Compound & Symmetry & System & Functional & Remark & Result \\
\hline
2H-tungsten disulfide & - & S-site vacancy adjacent to a Cl-on-S substitution, 2H polytype, at the measured lattice, charge -1, atom: W with 4 S at 2.37 to 2.39 Å and 1 Cl at 2.43 Å, 2.4 Å from the defect & r2SCAN ΔSCF & such values missed their lab check, which had only other elements & core-level W 4f binding-energy shift (relative to the perfect crystal) -1.09 eV; initial-state part of the W 4f shift (relative to the perfect crystal) -0.95 eV; final-state (screening) part of the W 4f shift (relative to the perfect crystal) -0.14 eV \\
InGaZnO4 (IGZO) & P2/m & W-on-In substitution adjacent to a Li-on-Zn substitution, Ga and Zn ordered in rows, charge +2, on the In site with 6 O at 2.15 to 2.21 Å, atom: W with 6 O at 1.84 to 2.06 Å, part of the defect & r2SCAN ΔSCF & such values missed their lab check, which had only other elements; less sure, as charge may have moved towards the hole & core-level W 4f binding-energy shift (relative to W on Ga's site at charge +3) -0.68 eV; final-state (screening) part of the W 4f shift (relative to W on Ga's site at charge +3) -0.14 eV \\
W(001)/o-Hf0.5Zr0.5O2/W(001) capacitor with an excess of 6.0 O/nm² & - & W atom (bonded to 1 H at 1.97 Å, 2 O at 2.00 to 2.60 Å and 6 W at 2.68 to 3.29 Å; bonded to the added H; in the electrode's outer plane that the polarization points towards) at H on O's site (1.1 Å outside the electrode's outer plane that the polarization points towards) in a stack & r2SCAN ΔSCF & atoms' shifts narrowly missed their lab check; one small model of the interface; the stack has a lower, rebuilt form; includes a wider rearrangement of the stack & core-level W 4f binding-energy shift (relative to the same atom without the defect) 0.02 eV \\
2H-tungsten diselenide & P63/mmc & Nb-on-W substitution, 2H polytype, at the measured lattice, charge -1, atom: W with 6 Se at 2.52 to 2.53 Å, 3.3 Å from the defect & PBEsol ΔSCF on r2SCAN geometries & such values missed their lab check, which had only other elements & core-level W 4f binding-energy shift (relative to the perfect crystal) -0.42 eV \\
a-HfO2 on monolayer WSe2 & - & W atom (bonded to 5 Se at 2.49 to 2.54 Å and 1 W at 3.09 Å; 2.5 Å from the defect's centre; 3.1 Å into the monolayer WSe2 from the interface) at a Se vacancy (charge -1; spin moment 1 μB; 1.6 Å into the monolayer WSe2 from the interface) in a stack & PBEsol ΔSCF on HSE06+D3(BJ) geometries & atoms' shifts narrowly missed their lab check; one small model of the interface; the mean of any spin-split line & core-level W 4f binding-energy shift (relative to the mean line inside the monolayer WSe2 without the defect) -0.58 eV \\
amorphous Al2O3 film with W(110) top and bottom electrodes and 6.2 × 10¹⁴ cm⁻² of extra oxygen & - & W atom (bonded to 1 O at 2.06 Å and 10 W at 2.69 to 3.25 Å; bonded to the added O; 4.4 Å into the electrode from the electrode's outer plane) at interstitial O (3.3 Å into the electrode from the electrode's outer plane) in a stack & r2SCAN ΔSCF & atoms' shifts narrowly missed their lab check; one small model of the interface; the stack has a lower, rebuilt form & core-level W 4f binding-energy shift (relative to the same atom without the defect) 0.22 eV \\
monoclinic HfO2(010) between W(110) electrodes with 5.6 more O per nm² & - & W atom (bonded to 1 N at 1.97 Å, 1 O at 2.09 Å and 8 W at 2.75 to 3.29 Å; bonded to the added N; in the electrode's outer plane) at interstitial N (1.7 Å into the monoclinic HfO2(010) from the electrode's outer plane) in a stack & r2SCAN ΔSCF & atoms' shifts narrowly missed their lab check; one small model of the interface; atoms move off their sites & core-level W 4f binding-energy shift (relative to the same atom without the defect) 0.42 eV \\